DFT results

Formula & Symmetry & Case & Functional & Remark & Result \\
\hline
wurtzite BeO & P63mc & Cr on Be's site, charge -1, 5 unpaired electrons, no free-carrier scattering, 1e20 defects/cm³, 300 K, relaxation-time approximation & PBEsol (partly with r2SCAN force constants) + T-matrix and Boltzmann transport & the same calculation in r2SCAN missed its lab check on dopants that give free carriers; the defect's scattering is probably a little low; leaves out scattering by the defect's spin or reorientation & upper cutoff frequency for 50% of the cumulative phonon thermal conductivity 8.8 THz; mean free path below which phonons carry 50% of the heat 45 nm \\
3C-SiC & - & Ge_C, 300 K, defect conc. 1E20/cm3, q = +2, 2 unpaired e⁻, relaxation-time approx., excl. free-carrier scattering & PBEsol (partly with r2SCAN force constants) + T-matrix and Boltzmann transport & the same calculation in r2SCAN missed its lab check on dopants that give free carriers; the defect's scattering is probably a little low; leaves out scattering by the defect's spin or reorientation; may not be converged in the phonon mesh; rough, as its electronic state depends on the k-points & upper cutoff frequency for 50% of the cumulative phonon thermal conductivity 1.9 THz; mean free path below which phonons carry 50% of the heat 2100 nm \\
ZB InP & - & B_i, charge state +1, free-carrier scattering neglected, defect concentration 1 × 10²⁰ cm⁻³, T = 300 K, RTA & HSE06 (partly with r2SCAN force constants) + T-matrix and Boltzmann transport & the same calculation in r2SCAN missed its lab check on dopants that give free carriers; the defect's scattering is probably a little low & upper cutoff frequency for 50% of the cumulative phonon thermal conductivity 0.90 THz; mean free path below which phonons carry 50% of the heat 590 nm \\
beta-Ga2O3 & - & gallium vacancies, Ga_tet site, net charge -3, defect conc. 1E20/cm³, temperature 300 K, relaxation-time approx., excluding free-carrier scattering & HSE06 (partly with r2SCAN force constants) + T-matrix and Boltzmann transport & the same calculation in r2SCAN missed its lab check on dopants that give free carriers; the defect's scattering is probably a little low; the change in the bonds probably reaches beyond the atoms calculated; a lower structure may have been missed; this charge state may not be the stable one & upper cutoff frequency for 50% of the cumulative phonon thermal conductivity 1.9 THz; mean free path below which phonons carry 50% of the heat 70 nm \\
cubic GaAs & - & Ba_Ga, charge state -1, off-center Ba, free-carrier scattering neglected, defect concentration 1×10²⁰ cm⁻³, 300 K, RTA & r2SCAN + T-matrix and Boltzmann transport & this method missed its lab check on dopants that give free carriers; the defect's scattering is probably a little low; rough, as an atom is too loosely held to be harmonic & upper cutoff frequency for 50% of the cumulative phonon thermal conductivity 2.4 THz; mean free path below which phonons carry 50% of the heat 56 nm \\
c-BAs & - & Zr_B, charge state +1, off-center Zr, free-carrier scattering neglected, defect concentration 1×10²⁰ cm⁻³, 300 K, RTA & PBEsol (partly with r2SCAN force constants) + T-matrix and Boltzmann transport & the same calculation in r2SCAN missed its lab check on dopants that give free carriers; from a small supercell, whose images affect the defect strongly & upper cutoff frequency for 50% of the cumulative phonon thermal conductivity 1.6 THz; mean free path below which phonons carry 50% of the heat 1200 nm \\
zinc-blende BP & - & C_B, neutral charge state, 1 unpaired electron, defect concentration 1 × 10²⁰ cm⁻³, T = 300 K, RTA & PBEsol (partly with r2SCAN force constants) + T-matrix and Boltzmann transport & the same calculation in r2SCAN missed its lab check; leaves out scattering by the defect's spin or reorientation; from a small supercell, whose images affect the defect strongly; sensitive to a small gap between the defect's levels & upper cutoff frequency for 50% of the cumulative phonon thermal conductivity 5.1 THz; mean free path below which phonons carry 50% of the heat 670 nm \\
ZnInGaO4 & R3m & Y_In, ordered crystal model, 1E20/cm3 uncharged defects, 300 K, relaxation-time approx. & r2SCAN + T-matrix and Boltzmann transport & this method missed its lab check; the real, disordered material conducts heat much less well & upper cutoff frequency for 50% of the cumulative phonon thermal conductivity 1.7 THz; mean free path below which phonons carry 50% of the heat 180 nm \\
diamond cubic Si & - & Cr_i, 300 K, defect conc. 1E20/cm3, q = +1, 5 unpaired e⁻, relaxation-time approx., excl. free-carrier scattering & HSE06 (partly with r2SCAN force constants) + T-matrix and Boltzmann transport & the same calculation in r2SCAN missed its lab check on dopants that give free carriers; leaves out scattering by the defect's spin or reorientation & upper cutoff frequency for 50% of the cumulative phonon thermal conductivity 1.5 THz; mean free path below which phonons carry 50% of the heat 2000 nm \\
β-Si3N4 & P63/m & Ta on Si's site, charge +1, no free-carrier scattering, 1e20 defects/cm³, 300 K, relaxation-time approximation & PBEsol (partly with r2SCAN force constants) + T-matrix and Boltzmann transport & the same calculation in r2SCAN missed its lab check on dopants that give free carriers; the defect's scattering is probably a little low; this method makes the pure crystal's conductivity far too high & upper cutoff frequency for 50% of the cumulative phonon thermal conductivity 6.1 THz; mean free path below which phonons carry 50% of the heat 31 nm \\
MgO & Fm-3m & C on O's site, neutral, 2 unpaired electrons, 1e20 defects/cm³, 300 K, relaxation-time approximation & PBEsol (partly with r2SCAN force constants) + T-matrix and Boltzmann transport & the same calculation in r2SCAN missed its lab check; leaves out scattering by the defect's spin or reorientation; the change in the bonds probably reaches beyond the atoms calculated & upper cutoff frequency for 50% of the cumulative phonon thermal conductivity 6.1 THz; mean free path below which phonons carry 50% of the heat 30 nm \\
zinc-blende ZnSe & F-43m & RTA, 300 K & PBEsol (partly with r2SCAN force constants) + Boltzmann transport (3- and 4-phonon and isotope scattering) & - & upper cutoff frequency for 10% of the cumulative phonon thermal conductivity 0.46 THz; upper cutoff frequency for 50% of the cumulative phonon thermal conductivity 1.3 THz; upper cutoff frequency for 90% of the cumulative phonon thermal conductivity 3.0 THz \\
cubic In2O3 & - & Se_O, charge state 0, defect concentration 1×10²⁰ cm⁻³, T = 300 K, within the RTA & r2SCAN + T-matrix and Boltzmann transport & this method missed its lab check & upper cutoff frequency for 50% of the cumulative phonon thermal conductivity 1.2 THz; mean free path below which phonons carry 50% of the heat 180 nm \\
cubic diamond (C) & - & Ni_i, charge state 0, defect concentration 1×10²⁰ cm⁻³, T = 300 K, within the RTA & HSE06 (partly with r2SCAN force constants) + T-matrix and Boltzmann transport & the same calculation in r2SCAN missed its lab check; from a small supercell, whose images affect the defect strongly; rough, as an atom is too loosely held to be harmonic & upper cutoff frequency for 50% of the cumulative phonon thermal conductivity 10 THz; mean free path below which phonons carry 50% of the heat 150 nm \\
Ge-I & - & In_Ge, charge state -1, free-carrier scattering neglected, defect concentration 1 × 10²⁰ cm⁻³, T = 300 K, RTA & r2SCAN + T-matrix and Boltzmann transport & this method missed its lab check on dopants that give free carriers & upper cutoff frequency for 50% of the cumulative phonon thermal conductivity 1.1 THz; mean free path below which phonons carry 50% of the heat 650 nm \\
alpha-Al2O3 & R-3c & Co on Al's site, neutral, 1e20 defects/cm³, 300 K, relaxation-time approximation & r2SCAN + T-matrix and Boltzmann transport & this method missed its lab check & upper cutoff frequency for 50% of the cumulative phonon thermal conductivity 4.7 THz; mean free path below which phonons carry 50% of the heat 52 nm \\